Simulation summary

## tetragonal Pt9Co4Fe2Cr (space group P4/mmm)
r2SCAN results
remark: the magnetic order is undecided
net magnetic moment μ: 0.88 μB per atom

## cubic europous fluoride (space group Fm-3m)
r2SCAN results
remark: the magnetic order is undecided
net magnetic moment μ: 2.33 μB per atom